Crystal, Case, Method, Average Ti–N bond length [Å], Average Ti–C bond length [Å], Shortest intermolecular hydrogen–hydrogen contact distance [Å], Minimum intermolecular C–H distance [Å], Shortest intermolecular carbon–carbon contact distance [Å]
"solid Ti(C12H20N)(C7H7) (C12H20N has SMILES CC(C)(C)c1ccc(C(C)(C)C)[n-]1, C7H7 has SMILES C1=CC=C[CH-]C=C1)", "molecular crystal, space group P21/c, 4 formula units per primitive cell, hypothetical packing copied from the Zr analogue", rev-vdW-DF2, 2.230, 2.261, 2.13, 2.74, 3.40